First-principles data

Q: What does r²SCAN give for a fluorine atom occupying an oxygen lattice site in theta-aluminium oxide (in its lowest form at each charge) (remark: not checked against measurements)?
A: The lowest principal elastic dipole moment at charge +1 and E_F = E_v (positive sign: defect expands the lattice) is 0.0 eV, the median eigenvalue of P_ij for q = +1 and E_F = E_v (positive = lattice expansion) is 2.5 eV and the largest elastic dipole eigenvalue at charge +1, Fermi energy at the valence-band maximum (positive if the lattice expands) is 3.1 eV.